rhombohedral La8Sb3Te4Se (No. 166) by r2SCAN+rVV10 => centre of gravity of the occupied Se 4p states with respect to the Fermi energy -4.31 eV
cubic Ni21InB20 (No. 221) by r2SCAN => imaginary part of the dielectric constant due to interband transitions at 3 eV 10, imaginary part of the dielectric constant due to interband transitions at 5 eV 8.5